First-principles data

Within HSE, CrNiZnO4 [Imma] is found to have a magnitude of the largest Cr magnetic moment within atomic spheres of 2.32 μ_B, a magnitude of the largest Ni magnetic moment within atomic spheres of 1.20 μ_B and a magnitude of the largest O magnetic moment within atomic spheres of 0.10 μ_B.
Within HSE, Mn2Pr3Sb3O14 [R-3m] (remark: 4f moments left out) is found to have a magnitude of the largest Mn magnetic moment within atomic spheres of 4.28 μ_B.
Within HSE, RbTi2OSe2 [P4/mmm] is found to have a magnitude of the largest Ti magnetic moment within atomic spheres of 0.75 μ_B.
U3Tl2SbO12 [C2/m] was studied in HSE, where its magnitude of the largest U magnetic moment within atomic spheres equals 0.87 μ_B.
Within HSE, NiSbS [Pmn21] is found to have a magnitude of the largest Ni magnetic moment within atomic spheres of 1.02 μ_B.
PtRb3O2 [Pnnm] was studied in HSE, where its magnitude of the largest Pt magnetic moment within atomic spheres equals 0.43 μ_B and its magnitude of the largest O magnetic moment within atomic spheres equals 0.21 μ_B.
Within HSE, Rh2PdZnO6 [Cmmm] is found to have a magnitude of the largest Rh magnetic moment within atomic spheres of 0.45 μ_B and a magnitude of the largest Pd magnetic moment within atomic spheres of 0.18 μ_B.
Within HSE, MgCuAg2Cl6 [P1] is found to have a magnitude of the largest Cu magnetic moment within atomic spheres of 0.67 μ_B.